Simulation summary

When Cu2 Sc1 (No. 139) is calculated with isotropic Eliashberg theory in r2SCAN, the isotropic Eliashberg Tc (r2SCAN) is 0.0 K. When Li4 Pd3 Sc1 (No. 71) is calculated with isotropic Eliashberg theory in r2SCAN, the isotropic Eliashberg Tc (r2SCAN) is 0.0 K. When Rh2 Th5 (No. 15) is calculated with isotropic Eliashberg theory in r2SCAN, the isotropic Eliashberg Tc (r2SCAN) is 4.2 K. When Ag1 Ba2 Cu1 (No. 160) is calculated with isotropic Eliashberg theory in r2SCAN, the isotropic Eliashberg Tc (r2SCAN) is 0.0 K. When N4 Zn1 Zr6 (No. 63) is calculated with isotropic Eliashberg theory in r2SCAN, the isotropic Eliashberg Tc (r2SCAN) is 0.8 K. We ran isotropic Eliashberg theory in r2SCAN on Al2 Ca3 Si2 (No. 71) and found that its isotropic Eliashberg Tc (r2SCAN) is 0.0 K. When In4 Pd3 Pt1 (No. 229) is calculated with isotropic Eliashberg theory in r2SCAN, the isotropic Eliashberg Tc (r2SCAN) is 1.7 K. We ran isotropic Eliashberg theory in r2SCAN on C3 Nb1 Ta2 (No. 71) and found that its isotropic Eliashberg Tc (r2SCAN) is 10.9 K.